HSE06 on r²SCAN+rVV10 geometries gives a perovskite SrZrO₃/BaZrO₃ (111) superlattice (period of 1 + 1 cation planes, relaxed to zero stress) (remark: not checked against measurements) an energy relative to 0.5 perovskite SrZrO3 + 0.5 perovskite BaZrO3 of 60.7 meV per formula unit.